Calculated properties

| formula | symmetry | system | method | energy of formation [eV/atom] |
|---|---|---|---|---|
| tetragonal AlInAuCuTe4 | I-4 | - | r2SCAN | -0.36 |
| orthorhombic SiPS | Pnma | - | r2SCAN | -0.37 |
| PtPo7O16 | C2 | - | r2SCAN | -1.01 |
| Cd2SnGe3Te4Se2 | R3m | - | r2SCANh | -0.29 |
| hexagonal Sc2AsSe | P63/mmc | - | r2SCAN | -1.77 |
| Sr3Ta2O8 | I41/a | - | r2SCAN | -3.24 |
| MnFe2Rh | F-43m | - | r2SCAN | -0.07 |
| Ca3GeCl3 | Pm-3m | - | r2SCAN+rVV10 | -1.95 |
| rhombohedral Ti9Mg7N16 | R-3m | - | r2SCAN | -1.62 |
| trigonal HfSeS | P3m1 | - | r2SCAN+D4 | -1.68 |
| orthorhombic Zr3S4 | Amm2 | spin-restricted | r2SCAN | -1.84 |
| orthorhombic Al2BeGeN4 | Pmn21 | - | HSE06 | -1.08 |
| hexagonal Ga3InN4 | P63mc | - | r2SCAN | -0.49 |
| rhombohedral Zr3C2O2 | R-3m | - | r2SCAN | -2.05 |
| monoclinic TiBiF7 | P21 | - | r2SCAN | -3.21 |
| orthorhombic Al2MgGeN4 | Cmc21 | - | r2SCAN | -1.15 |
| rhombohedral SbN | R3m | - | r2SCAN | 0.65 |
| rhombohedral Pt2TeSe | R3m | - | r2SCAN | -0.34 |
| monoclinic TiCu2Se3 | C2/m | - | HSE06 | -0.79 |
| orthorhombic Al5Ag3Se9 | Pna21 | - | r2SCAN+rVV10 | -0.78 |
| orthorhombic GaInAgAsS2 | Imm2 | - | HSE06 | -0.48 |
| rhombohedral B6TeO12 | R-3 | - | HSE06 | -2.08 |
| orthorhombic GeClF | Pnma | - | r2SCAN+D4 | -1.57 |
| tetragonal NbZrSc2N4 | P4/mmm | - | r2SCAN | -1.90 |
| orthorhombic SnCo3Ge2 | Pnma | - | r2SCAN | 0.01 |
| rhombohedral MgP2N4 | R-3 | - | r2SCAN | -0.83 |
| LiTiOF | Cc | no spin | r2SCAN | -2.52 |
| monoclinic WHfRbCsB2O9 | C2 | - | r2SCAN | -2.72 |
| hexagonal AgTlO2 | P63/mmc | - | r2SCAN+rVV10 | -0.58 |
| CaMgScN2 | P3m1 | - | r2SCAN | -1.26 |
| NaAgTiSe3 | P-31m | - | r2SCAN+rVV10 | -0.98 |
| triclinic Ta2Sn2O7 | P1 | spin-restricted | r2SCAN | -2.42 |